Formula & Symmetry & Theory & Result \\
\hline
CaTa4O11 & P6322 & r²SCAN & bulk modulus B0 189 GPa \\
(010) Hf2ZrSb surface & Cmcm & the study of adsorption in BEEF-vdW (on RPBE's structures) & Bayesian error estimate σ for the adsorption energy of hydrogen (BEEF-vdW) 0.15 eV; BEEF-vdW uncertainty in the adsorption energy of OH 0.21 eV; BEEF-vdW error estimate for the adsorption energy of H relative to that of OH 0.10 eV \\